At the r²SCAN level, the (100) facet of PtHg₂ (P4/mmm, #123) (outermost layer Hg, subsurface PtHg) shows a work function Φ of 4.38 eV.

At the r²SCAN level, the (110) facet of CuTa₂O₆ (copper(II) tantalate) (P4₂/mnm, #136) (outermost layer 3 O, subsurface Cu₂Ta₄O₆) shows a work function Φ of 6.32 eV.

At the r²SCAN level, the (121) facet of Fe₄Ga (I4/m, #87) (outermost layer Fe₄Ga, subsurface Fe₄Ga) shows a work function Φ of 4.76 eV.

At the r²SCAN level, the (001) surface of YRh4ZnIn2 (P4/mmm) (ending in half a plane of Rh over YIn) shows a work function Φ of 3.77 eV.

According to r²SCAN, the (110) facet of ordered W₀.₇₅Mo₀.₂₅ (P4/mmm, #123) (outermost layer a half-occupied layer of WMo, subsurface 2 W) has a work function Φ of 3.00 eV.

At the r²SCAN level, the (110) facet of Zr₂Au₂In (P4/mbm, #127) (outermost layer a half-occupied layer of Zr, subsurface 2 In) shows a work function Φ of 3.95 eV.

At the r²SCAN level, the (001) facet of Y₃ScAg₄ (P4/mmm, #123) (outermost layer Ag, subsurface Y and Ag) shows a work function Φ of 3.97 eV.

At the r²SCAN level, the (001) facet of Sc₂CrIrO₈ (Cmmm, #65) (outermost layer a half-occupied layer of CrO₂, subsurface ScO₂) shows a work function Φ of 5.57 eV.

At the r²SCAN level, the (10-10) facet of Zr₂Ta₃Ir (P6₃/mmc, #194) (outermost layer a half-occupied layer of Ir, subsurface 2 Ta) shows a work function Φ of 4.41 eV.

According to r²SCAN, the (100) facet of La₅Pt₂ (C2/c, #15) (outermost layer La, subsurface Pt) has a work function Φ of 2.53 eV.

According to r²SCAN, the (100) facet of antiperovskite Fe₃NiN (outermost layer Fe₂N, subsurface FeNi) has a work function Φ of 4.27 eV.

At the r²SCAN level, the (100) facet of La₄V₅Si₄O₂₂ (C2/m, #12) (outermost layer 2 O, subsurface 3 V) shows a work function Φ of 3.75 eV.